* bare (111)-oriented iridium surface, Cl atom (bonded to 3 Ir of the surface) of reacted SiMe3Cl (split into C3H9Si (on Ir) and Cl (on Ir)), 0.98 nm⁻² coverage: r²SCAN ΔSCF on r²SCAN+rVV10 geometries (remark: not checked against measurements; other products may be lower) core-level Cl 2p3/2 binding-energy shift (relative to Cl bonded to Si in gaseous SiMe3Cl, after adding the adsorbate-free surface's work function) -0.98 eV, initial-state part of the Cl 2p3/2 shift (relative to Cl bonded to Si in gaseous SiMe3Cl, after adding the adsorbate-free surface's work function) 2.71 eV, final-state (screening) part of the Cl 2p3/2 shift (relative to Cl bonded to Si in gaseous SiMe3Cl, after adding the adsorbate-free surface's work function) -3.69 eV
* HfO$_{2}$ (polar orthorhombic Pca2₁) doped with Sc on 12.5% of the cation sublattice and charge-balanced by vacancies on 3.12% of O sites, ε$_{biax}$ = -2%, (111) film, one Hf$_{28}$Sc$_{4}$O$_{62}$ SQS, monodomain, axes: 1 long, 3 along P (P = 0 in fluorite): DFT-PBEsol (remark: not checked against measurements) elastic modulus C44 77 GPa, elastic modulus C55 63 GPa, elastic modulus C66 105 GPa
* clean rutile TiO$_{2}$(110) surface, surface Ti atom (bonded to 5 O, and to N of the adsorbate; 1.1 Å below the adsorbate-free surface's top heavy atom) beside the adsorbed product of the step Hf(NMe2)4 → Hf(NMe2)3* + NMe2*, 0.87 nm⁻² coverage: r²SCAN ΔSCF on r²SCAN+rVV10 geometries (remark: its lab check passed, but had no case like this; its calibration, in a metal, may not carry over; the product may have lower forms; less sure, as electrons probably drifted into a level that the hole pulls down; less sure for a transition metal in a compound) Ti 2p3/2 BE (vs. E$_{vac}$ of the adsorbate-free surface, one-point calibration to experiment) 463.70 eV
* amorphous In-Ga-Zn oxide (In:Ga:Zn = 2:1:3), O atom (bonded to 1 In and 3 Zn at 1.90 to 2.18 Å), defect-free, quenched sample 1: HSE06 on r²SCAN geometries (remark: such values missed their lab check; a learned potential made the glass) C_Q(¹⁷O) 3.17 MHz
* step WCl$_{5}$* + H* → WCl$_{4}$* + HCl* on the Si-terminated (112) facet of the tetragonal phase of WSi$_{2}$: rev-vdW-DF2 (remark: this method missed its lab check; close to its periodic image, so may depend on the cell's size; only an estimate, as no saddle converged; a reactant or product has no intact minimum) activation barrier with respect to the separately adsorbed reactants 2.02 eV
* clean RuAl(110) surface after uptake of 4.0 Cl atoms/nm², removal of one surface atom as AlCl3(g), 1.00 nm² slab cell: rev-vdW-DF2//r²SCAN+rVV10 (remark: not checked against measurements; an upper bound; r2SCAN+rVV10's magnetism here may be an artefact) lowest removal energy found among the sites, with any ligands supplied by the surface 4.52 eV
* Rh(CH$_{2}$CHCH$_{2}$)(CO)$_{2}$* + H* → Rh(CO)$_{2}$* + CH$_{3}$CHCH$_{2}$* on RhAl(110) (Al/Rh termination): RPBE//rev-vdW-DF2 (remark: the saddle is only one stage's, and another may be higher; DFT didn't follow the whole path) activation barrier with respect to the separately adsorbed reactants 0.97 eV
* amorphous MoO3 with 4.1 OH per nm² (a model of molybdenum's native oxide), tricarbonyl(1,3-cyclohexadiene)ruthenium adsorbed, 1.46 nm² cell: r²SCAN+rVV10 (remark: not checked against measurements; an electron probably moves on adsorption; one patch of a glass that a learned potential made) adsorption energy of the intact molecule, negative when bound -1.00 eV
* β-ZrF$_{4}$ (100) facet, reaction ZrCl* + F* + SiCl4(g) → ZrCl2* + SiFCl3(g) at a top Zr atom (originally bonded to 6 F), 1.54 nm² slab cell: HSE06-D3(BJ)//r²SCAN+rVV10 (remark: not checked against measurements) reaction energy of ligand uptake -0.18 eV
* amorphous InGaZnO4 (cooled at 3 K/ps), O atom (bonded to 1 In, 2 Ga and 1 Zn at 1.86 to 2.23 Å), defect-free, quenched sample 7: r²SCAN with semicore states (remark: such values missed their lab check; a learned potential made the glass; the sign means little, as η is near 1) C_Q(¹⁷O) 3.13 MHz
* (213)-oriented NbAl$_{3}$ surface (I4/mmm), outer planes as cut: Al/Al/Al/Nb at depths of 0.0/0.4/0.7/1.1 Å, axes: 3.8 × 3.8 × 8.6 Å: RPBE//rev-vdW-DF2 (remark: not checked against measurements) surface energy γ (at mid-range chemical potentials) 1.74 J/m^2
* reaction GaCl$_{2}$(OH$_{2}$)(g) + e⁻ → GaCl(OH$_{2}$)(g) + Cl⁻(g): B2GP-PLYP-D3(BJ)//ωB97X-D3(BJ) (remark: not checked against measurements) thermochemical threshold at 0 K -1.22 eV
* IrSi (Pnma), freestanding [010]-oriented nanowire, 0.58 nm in diameter,, 6 atoms per unit cell, composition Ir$_{3}$Si$_{3}$, T = 300 K, transport along the wire axis: PBEsol + non-self-consistent spin-orbit coupling on rescaled r²SCAN geometries (remark: not checked against measurements; its moments gain little, and may vanish with more k-points; run without spin, though it may be magnetic) G$_{ball}$ 2.61 G₀, Sharvin conductance per unit cross section G$_{Sh}$/A 0.780 ×10¹⁵ S/m², specific ballistic conductance (G/A) divided by its bulk value 1.15, relative conductivity σ/σ$_{bulk}$ (constant-τ approximation, same τ for both) 0.678
* amorphous gallium zinc oxide (2:1 Ga:Zn) with one O replaced by N, O site, originally CN = 4 with r(O–Ga) = 1.85, 1.92 Å and r(O–Zn) = 2.20, 2.24 Å, E$_{C}$ − E$_{F}$ = 0, w.r.t. ½N$_{2}$ and ½O$_{2}$: DD-PBE0 (remark: a learned potential made the glass; not checked against measurements, and a related check on crystals missed; one site in one model; may include the glass's own relaxation) defect formation energy, q = +1 7.03 eV, defect formation energy, q = -1 2.94 eV
* Cl on the Ru site at the coincidence interface between RuAl(110) and Ti-terminated TiN(111), solute replacing the most compressed Ru atom, one per 1.64 nm², 13:21 surface-cell coincidence, 11.3° rotation, strain on TiN 1.7% and -1.2%: DFT-r2SCAN (remark: not checked against measurements; an idealized interface, with no sites tried inside the TiN) ΔE$_{seg}$ from a substitutional site in bulk RuAl (negative = attractive) -0.13 eV
* gas-phase reaction SbMe2(NHtBu) → SbMe2 + NHtBu: a collision-limit estimate on PBE0-D3(BJ) (remark: not checked against measurements) upper limit of log10 k∞ (k∞ in s⁻¹) at 200 °C -6.9, upper limit of log10 k∞ (k∞ in s⁻¹) at 300 °C -2.3, upper limit of log10 k∞ (k∞ in s⁻¹) at 400 °C 1.0
* amorphous HfO2 with 6.7 OH per nm², reaction O-H* + HfCpCl3 → O-HfCl3* + CpH (HfCpCl3 = trichloro(cyclopentadienyl)hafnium) at a full inhibitor layer of bis(dimethylamino)dimethylsilane (bound by SiMe2(NMe2)2 + H* → SiC4H12N* + C2H7N; 1.7 per nm²), 1.19 nm² cell, gas at 10 Pa: transition-state theory on rev-vdW-DF2//r²SCAN+rVV10 (remark: not checked against measurements; one patch of a glass that a learned potential made; with estimated vibrations) log10 of the net turnover frequency in s⁻¹ at 150 °C, neglecting competing reactions -12.4, log10 of the net turnover frequency in s⁻¹ at 250 °C, neglecting competing reactions -10.4, log10 of the net turnover frequency in s⁻¹ at 350 °C, neglecting competing reactions -9.0
* Ni(111) surface with an ethylcyclopentadienyl adlayer, slab cell with a surface area of 1.32 nm²: rev-vdW-DF2 (remark: a forced packing, past saturation) φ (coverage 3.8 nm⁻²) 3.80 eV, mean net charge per adsorbate from Bader analysis, coverage 3.8 per nm² -0.38 e
* amorphous SiO2 with 4.1 OH per nm², band of the Si-O stretch of OH bonded to Si (mixed with the motion of the slab's own bonds; bend of OH bonded to Si; one mode per cell) at the reacting site after the step O-H* + O-SiCl3* → (O)2SiCl2* + HCl (earlier: SiCl4 binds at O-H and loses Cl as HCl), 1.5 nm² cell: rev-vdW-DF2 (remark: not checked against measurements; one small patch, and a learned potential made the glass; the product may have lower forms) out-of-plane IR intensity per cell 12 km/mol
* adlayer of MoCp on Si-terminated hexagonal MoSi2(10-11), slab cell with a surface area of 1.07 nm²: r²SCAN+rVV10//rev-vdW-DF2 (remark: not checked against measurements; the surface itself rearranges; at best metastable in rev-vdW-DF2) adlayer formation energy per adsorbate at 3.7/nm², with bulk Mo, gaseous CH$_{4}$ and gaseous H$_{2}$ as reference states 5.16 eV
* O interstitial in 10:1:1 (In:Ga:Zn) amorphous In-Ga-Zn oxide, site geometry at q = 0: peroxide, O(1)–In 2.12 Å, O(1)–Ga 2.15 Å, O(2)–In 2.17, 2.18 Å: DFT-HSE06 (remark: a learned potential made the glass; not checked against measurements, and a related check on crystals missed; one site in one model) (2-/0) CTL above the VBM 1.39 eV
* ferroelectric t-PbTiO$_{3}$(001) (P4mm) between (001)-oriented platinum plates with no voltage across them, 17 cation planes thick, ending in TiO2, fcc Pt strained to fit the film, abrupt single-domain model: PBEsol with a finer k-mesh on r²SCAN+rVV10 geometries (remark: the same calculation in r2SCAN+rVV10 missed its lab check; a band edge may be pinned at the Fermi level; includes any change in the interface's bonding) Φ$_{n}$(P away from electrode) − Φ$_{n}$(P toward electrode) 0.50 eV
* aqueous species C$_{5}$H$_{9}$NO$_{2}$, singlet, protonated at amine N; ligand, in any protonation state: L-prolinate: B3LYP-D4/C-PCM with no outer waters internuclear distance between the most positively charged H and the N bonded to it 1.026 Å, zero-point energy (ZPE) 382.3 kJ mol⁻¹
* gaseous Sb(CF3)Cl2, name: dichloro(trifluoromethyl)antimony: binary-encounter-Bethe (BEB) theory on Hartree-Fock orbitals with an ωB97M-V threshold (remark: not checked against measurements) rate coefficient for ionization by electron impact (Maxwell–Boltzmann distribution, k_BT_e = 2 eV) 1.8e-16 m³/s, rate coefficient for ionization by electron impact (Maxwell–Boltzmann distribution, k_BT_e = 3 eV) 1.7e-15 m³/s, rate coefficient for ionization by electron impact (Maxwell–Boltzmann distribution, k_BT_e = 5 eV) 1.3e-14 m³/s, rate coefficient for ionization by electron impact (Maxwell–Boltzmann distribution, k_BT_e = 10 eV) 7.9e-14 m³/s